YMn3Al3GaO12 in R-3, spins up-up-down by SCAN+rVV10 -> largest on-site spin moment 3.729 μB, energy relative to the ferromagnetically initialized state -13.34 meV per Mn atom
Fe3Pt in Immm by EAM (force field) -> K0 247 GPa
K2Ag2TiSe4 in C222 by rSCAN -> calculated bandgap energy 1.56 eV
Hf2TiCrN4 in Imma, Imma site ordering, fraction of unlike pairs = 46% by MACE-MPA-0 (machine-learned potential) -> energy relative to the ordered Cmmm structure 2.967 meV atom⁻¹
C6H7NTe3 in P2_1/m by rVV10 -> cell volume per atom 14.5 Å^3/atom
MoCu in Pmma by DFT-HSE06 -> DOS within ~0.2 eV of EF 0.451 states/eV per atom, mean Fermi velocity ⟨vF⟩ 6.193 10⁵ m/s
La2Zn2SiGe in P-6m2 by DFT-r2SCAN -> calculated bandgap energy 0.00 eV
CS2 in Pbcn, at 2 GPa by optB88-vdW -> calculated direct gap Eg,dir 2.316 eV